First-principles data

HSE06 on r2SCAN geometries gives the O atom (of those within 4 Å) whose 1s level changes most at an O vacancy (charge +2) in amorphous 1:1:2 indium-gallium-zinc oxide (remark: such values missed their lab check; a learned potential made the glass; some sites aren't minima in HSE06; most sites include a lasting rearrangement of the glass) a mean absolute ¹⁷O NQCC (C_Q) for the 3 sites with a first coordination shell of 2 In and 2 Zn of 2.56 MHz and a ¹⁷O NQCC magnitude abs(C_Q), averaged over the 3 sites where it is bonded to 1 In, 1 Ga and 1 Zn of 5.49 MHz.

PBEsol on HSE06 geometries gives Ca_Ga in β-gallium oxide (charge 0, spin 1/2, on the Ga site with 6 O at a mean 2.00 Å, about C1 symmetry, nucleus: Ca with 6 O at 2.14 to 2.32 Å, part of the defect, 2.32 Å from the atom with the most spin) a ⁴³Ca quadrupolar coupling constant CQ of -3.29 MHz and an integrated spin magnetization in the atom's Voronoi volume of -0.003 electrons.

HSE06 (partly with r2SCAN force constants) + T-matrix and Boltzmann transport predicts that Ti_i in wurtzite aluminum nitride (space group P63mc, No. 186) (1 × 10^20 defects per cm^3, each with charge +2 and 2 unpaired electrons, no phonon scattering by free carriers) (remark: the same calculation in r2SCAN missed its lab check on dopants that give free carriers; the defect's scattering is probably a little low; leaves out scattering by the defect's spin or reorientation) has an in-plane (⊥ c) lattice thermal conductivity at 300 K of 158 W m-1 K-1 and a κL ∥ c at 300 K of 132 W m-1 K-1.

r2SCAN gives aluminum arsenide (AlAs) (space group F-43m, No. 216) (under uniaxial strain perpendicular to (111), in-plane lattice parameters fixed) a true tensile stress at 1.2% strain of 1.81 GPa, a true tensile stress at 3% strain of 4.36 GPa, a true tensile stress at 6% strain of 8.14 GPa, a true tensile stress at 9% strain of 11.2 GPa, a true tensile stress at 12% strain of 13.4 GPa and a true tensile stress at 15% strain of 14.6 GPa.